Computed values

TiCuB (Cmcm) was studied in N12, where its density of states within about 0.2 eV of the Fermi energy equals 0.369 states/eV per atom.
rhombohedral CdSnTe2 (R-3m, No. 166) (at the lattice parameters of MgSnTe2) was studied in HSE06, where its density of states within about 0.2 eV of the Fermi energy equals 0.122 states/eV per atom.
Within PBEsol, Ca2CoO3 (Immm) is found to have a density of states within about 0.2 eV of the Fermi energy of 0.492 states/eV per atom, a spin polarisation in the vicinity of the Fermi level of -78.25 %, a Voigt–Reuss–Hill shear modulus of 78.48 GPa, a polycrystalline Young's modulus (Hill) of 196.2 GPa, a maximum local spin moment of 0.939 μB and a Poisson's ratio (Voigt–Reuss–Hill average) of 0.250.
tetragonal ordered In0.5Al0.25Ga0.25S (I-42m, No. 121) was studied in PBEsol, where its density of states within about 0.2 eV of the Fermi energy equals 0.063 states/eV per atom, its Voigt–Reuss–Hill shear modulus equals 26.22 GPa, its polycrystalline Young's modulus (Hill) equals 64.52 GPa, its elastic stiffness coefficient c11 equals 74.00 GPa, its elastic stiffness coefficient c12 equals 24.61 GPa and its elastic stiffness coefficient c13 equals 12.11 GPa.
Ag2Cu3Zn (P4/mmm) was studied in r2SCAN+rVV10, where its density of states within about 0.2 eV of the Fermi energy equals 0.280 states/eV per atom.
tetragonal NiPdZn2As2 (P-4m2, No. 115) (ε = +1.5% along [100], all other strain components zero) was studied in r2SCAN, where its density of states within about 0.2 eV of the Fermi energy equals 0.323 states/eV per atom.
Within MS2, cubic NiSn2 (Fm-3m, No. 225) is found to have a density of states within about 0.2 eV of the Fermi energy of 0.386 states/eV per atom.
Within rVV10+SOC, rhombohedral VS2 (R-3m, No. 166) (at the lattice parameters of TaS2) is found to have a density of states within about 0.2 eV of the Fermi energy of 0.461 states/eV per atom, a maximum local spin moment of 1.082 μB and a maximum on-site orbital magnetic moment (absolute value) of 0.014 μB.
Within r2SCAN, monoclinic Y2Co2CSi2 (C2/m, No. 12) (external pressure of 1.5 GPa) is found to have a density of states within about 0.2 eV of the Fermi energy of 0.557 states/eV per atom.
Within HISS, tetragonal NiPt5Fe2 (I4/mmm, No. 139) (-1.2% (001) biaxial strain) is found to have a density of states within about 0.2 eV of the Fermi energy of 0.298 states/eV per atom, a spin polarisation in the vicinity of the Fermi level of -1.18 %, a maximum local spin moment of 3.615 μB, a strain energy of 3.806 meV per atom and an average in-plane stress (tensile positive) of -3.252 GPa.
monoclinic InGa2NSb2 (Cm, No. 8) was studied in r2SCAN-L, where its density of states within about 0.2 eV of the Fermi energy equals 0.152 states/eV per atom.
Within PBEsol, cubic Ba2LuPdO6 (Fm-3m, No. 225) is found to have a density of states within about 0.2 eV of the Fermi energy of 0.892 states/eV per atom, a Voigt–Reuss–Hill shear modulus of 79.59 GPa, a polycrystalline Young's modulus (Hill) of 202.2 GPa, an elastic stiffness coefficient c11 of 290.8 GPa, an elastic stiffness coefficient c12 of 74.86 GPa and an elastic stiffness coefficient c44 of 64.78 GPa.
Within AM05, BaLaCuO4 (I4mm) (+3% biaxial strain in the (001) plane, other dimensions held) is found to have a density of states within about 0.2 eV of the Fermi energy of 0.267 states/eV per atom.
Within r2SCAN, Hf2MoPt (Fm-3m) is found to have a density of states within about 0.2 eV of the Fermi energy of 0.316 states/eV per atom, a mean Fermi speed of 4.270 10⁵ m/s, a Voigt–Reuss–Hill shear modulus of 90.24 GPa, a polycrystalline Young's modulus (Hill) of 234.2 GPa, an elastic stiffness coefficient c11 of 337.8 GPa and an elastic stiffness coefficient c12 of 120.1 GPa.
Within r2SCAN, NiAlSn (F-43m) is found to have a density of states within about 0.2 eV of the Fermi energy of 0.319 states/eV per atom, a mean Fermi speed of 9.980 10⁵ m/s, a Drude plasma energy ħω_p averaged over directions of 7.212 eV and a directionally averaged resistivity–mean free path product of 9.850 10⁻¹⁶ Ω m².
Within optB86b-vdW, tetragonal VPd (P4/mmm, No. 123) is found to have a density of states within about 0.2 eV of the Fermi energy of 0.965 states/eV per atom, a mean Fermi speed of 3.837 10⁵ m/s, a Drude plasma energy ħω_p averaged over directions of 5.576 eV, a free-carrier plasma energy in the ab plane of 5.571 eV, a c-axis Drude plasma frequency of 5.586 eV and a directionally averaged resistivity–mean free path product of 7.098 10⁻¹⁶ Ω m².
Within GAM, orthorhombic Ag4Al (Immm, No. 71) (external pressure of 15 GPa) is found to have a density of states within about 0.2 eV of the Fermi energy of 0.237 states/eV per atom.
hexagonal GaS (P63/mmc, No. 194) was studied in r2SCAN+D3(BJ), where its density of states within about 0.2 eV of the Fermi energy equals 0.265 states/eV per atom, its mean Fermi speed equals 8.816 10⁵ m/s and its ΔE (vs. R3m phase) equals 370.1 meV per atom.
Within LDA (VWN), tetragonal CaLiBi (I4/mmm, No. 139) is found to have a density of states within about 0.2 eV of the Fermi energy of 0.276 states/eV per atom.
Within TASK, orthorhombic ordered CdSe0.5Te0.5 (Pmmn, No. 59) is found to have a density of states within about 0.2 eV of the Fermi energy of 0.018 states/eV per atom.
Within r2SCAN, hexagonal TiAg5 (P-62m, No. 189) (at the lattice parameters of ScAg5) is found to have a density of states within about 0.2 eV of the Fermi energy of 0.820 states/eV per atom, a Drude plasma energy ħω_p averaged over directions of 4.069 eV, a free-carrier plasma energy in the ab plane of 4.237 eV, a c-axis Drude plasma frequency of 3.710 eV, a directionally averaged resistivity–mean free path product of 11.53 10⁻¹⁶ Ω m² and a bulk resistivity × MFP, basal plane of 11.52 10⁻¹⁶ Ω m².
Within HSE06, orthorhombic Sc3Sb2S (Immm, No. 71) (at the lattice parameters of Sc3As2S) is found to have a density of states within about 0.2 eV of the Fermi energy of 0.262 states/eV per atom.
V3HfCN3 (I4mm) was studied in HSE06, where its density of states within about 0.2 eV of the Fermi energy equals 0.530 states/eV per atom.
Within r2SCAN, tetragonal Ta2Si (I4/mcm, No. 140) (+1.2% (110) biaxial strain) is found to have a density of states within about 0.2 eV of the Fermi energy of 0.505 states/eV per atom, a strain energy of 6.191 meV per atom and an average in-plane stress (tensile positive) of 4.926 GPa.